1. SrNiH6 (space group R-3m), (11-20) surface, 4.7 Å film: DFT-r2SCAN surface energy per unit area 0.6 J/m2